Simulation summary

TiO₂ (titanium dioxide) (space group P3₂21) was studied in Buckingham (force field), where its bulk modulus equals 75 GPa. Experimentally, TiO2 (rutile, P42/mnm) has a bulk modulus of 216 GPa (isothermal).
TiAlO3 (space group R3c) was studied in MACE-MPA-0 (machine-learned potential), where its bulk modulus equals 197 GPa.
O4 Sb1 Sc1 (space group I4̄) was studied in PBEsol, where its bulk modulus equals 8 GPa.
Ga1 N4 Sc1 Y2 (space group P4̄2m) was studied in PBEsol, where its bulk modulus equals 132 GPa.
TlPbI₃ (thallium lead iodide) (space group Pm3̄m) was studied in BLYP, where its bulk modulus equals 13 GPa.
Within MACE-MPA-0 (machine-learned potential), Ca1 Mg4 Zr1 (space group P6̄m2) is found to have a bulk modulus of 40 GPa.
Within PET-OMat-S (machine-learned potential), ordered Ge₁.₅Si₁.₅N₄ (space group R3) is found to have a bulk modulus of 217 GPa.
N2 Nb1 V1 (space group Cm) was studied in MACE-MPA-0 (machine-learned potential), where its bulk modulus equals 316 GPa.
Within SevenNet-0 (machine-learned potential), Hf2 Se6 Sn1 (space group Immm) (remark: doubtful: it relaxed to a cell whose proportions differ from the given one's by over 8%) is found to have a bulk modulus of 80 GPa.
Within PET-OMat-S (machine-learned potential), Co2 Ni1 Pt1 Si4 (space group Pm) is found to have a bulk modulus of 179 GPa.
Within SevenNet-0 (machine-learned potential), As1 Bi1 Li2 O8 Pt4 (space group P4mm) is found to have a bulk modulus of 74 GPa.
Within r2SCAN, Nb1 Rh1 (space group P4/mmm) is found to have a bulk modulus of 239 GPa.